DFT results

Ta2Mn3Ge in P63/mmc
functional: r2SCAN meta-GGA
imaginary part of the interband dielectric function at 3 eV: 17
imaginary part of the interband dielectric function at 5 eV: 12

BaMg2Au2Sn2 in R-3m
functional: r2SCAN meta-GGA
plasma frequency: 4.07 eV
root-mean-square Fermi velocity: 7.76 ×10⁵ m/s
interconnect figure of merit ρλ: 23.8 ×10⁻¹⁶ Ω m²
lowest free-carrier plasma energy: 3.12 eV
plasma frequency along the direction where it is highest: 4.47 eV
resistivity–mean free path product along the best axis: 19.9 ×10⁻¹⁶ Ω m²